First-principles data

Within PET-OMAD-S (machine-learned potential), ordered Sn$_{0.2}$Si$_{0.3}$Ge$_{0.5}$ (Imm2) (-1% biaxial strain in the (001) plane) is found to have a total energy per atom referenced to zero strain of 1.357 meV per atom and an average in-plane stress (tensile positive) of -0.943 GPa.
Within DFT-LDA, the magnesium zinc oxide MgZn$_{2}$O$_{3}$ (P3m1) (-1.5% biaxial strain in the (10-10) plane) is found to have a total energy per atom referenced to zero strain of 2.768 meV per atom and an average in-plane stress (tensile positive) of -2.526 GPa.
the hafnium zirconium titanium oxide HfZr$_{2}$TiO$_{8}$ (I$\bar{4}$) (-2% uniaxial strain along [110]) was studied in GGA-PBEsol, where its total energy per atom referenced to zero strain equals -0.195 meV per atom and its uniaxial stress (+ tensile, − compressive) equals -0.184 GPa.
GeCSi$_{10}$ (Cm) (+1.12% shear strain between [010] and [001]) was studied in r²SCAN, where its total energy per atom referenced to zero strain equals 0.417 meV per atom and its shear stress equals 0.643 GPa.
MgFBr (P63/mmc) (+1.2% uniaxial strain along [1-100]) was studied in CHGNet 0.3.0 (machine-learned potential), where its total energy per atom referenced to zero strain equals 0.076 meV per atom and its uniaxial stress (+ tensile, − compressive) equals 0.102 GPa.
Within MACE-MPA-0+D3(BJ) (machine-learned potential), CaMgSi$_{2}$O$_{6}$ diopside (+1% biaxial strain in the (001) plane) is found to have a total energy per atom referenced to zero strain of 1.672 meV per atom and an average in-plane stress (tensile positive) of 2.317 GPa.
Within EAM (force field), Zr$_{2}$Ni intermetallic (I4/mcm) (+1.2% biaxial strain in the (001) plane) is found to have a total energy per atom referenced to zero strain of 2.342 meV per atom and an average in-plane stress (tensile positive) of 1.720 GPa.
Within PBEsol+D3(BJ), In$_{2}$Ga$_{2}$As$_{3}$Sb (Pm) (+3% biaxial strain in the (001) plane, other dimensions held) is found to have a total energy per atom referenced to zero strain of 19.15 meV per atom and an average in-plane stress (tensile positive) of 3.776 GPa.
ordered Mg$_{0.5}$Zn$_{0.5}$O (P3m1) (+1.5% biaxial strain in the (0001) plane, other dimensions held) was studied in SevenNet-l3i5 (machine-learned potential), where its total energy per atom referenced to zero strain equals 4.807 meV per atom and its average in-plane stress (tensile positive) equals 4.043 GPa.
Within MACE-MPA-0 (machine-learned potential), the magnesium cadmium zinc oxide MgCdZn$_{2}$O$_{4}$ (P3m1) (-0.75% biaxial strain in the (0001) plane) is found to have a total energy per atom referenced to zero strain of 0.736 meV per atom and an average in-plane stress (tensile positive) of -1.190 GPa.
Cs2SeBr6 (Fm-3m) (+1.2% uniaxial strain along [111]) was studied in GGA-PBEsol, where its total energy per atom referenced to zero strain equals 0.247 meV per atom and its uniaxial stress (+ tensile, − compressive) equals 0.226 GPa.
SiSn (Cm) (+1.5% biaxial strain in the (001) plane) was studied in GGA-PBEsol, where its total energy per atom referenced to zero strain equals 4.167 meV per atom and its average in-plane stress (tensile positive) equals 1.649 GPa.
the strontium zirconium zinc antimonide SrZrZn$_{4}$Sb$_{4}$ (P2/m) (+3% biaxial strain in the (001) plane, other dimensions held) was studied in PET-OMat-S (machine-learned potential), where its total energy per atom referenced to zero strain equals 13.99 meV per atom and its average in-plane stress (tensile positive) equals 2.761 GPa.
TiNiAl2 (Pmc21) (+2% biaxial strain in the (100) plane) was studied in PET-MAD-S 1.6 (machine-learned potential), where its total energy per atom referenced to zero strain equals 6.948 meV per atom and its average in-plane stress (tensile positive) equals 3.555 GPa.
SnGeSb$_{2}$Te$_{5}$ (R3m) (-2.4% biaxial strain in the (0001) plane) was studied in r2SCAN+rVV10, where its total energy per atom referenced to zero strain equals 9.288 meV per atom and its average in-plane stress (tensile positive) equals -1.872 GPa.
the manganese iron titanium oxide MnFeTi$_{4}$O$_{8}$ (F$\bar{4}$3m) (+2% biaxial strain in the (001) plane, other dimensions held) was studied in GGA-PBEsol (remark: doubtful), where its total energy per atom referenced to zero strain equals 9.646 meV per atom.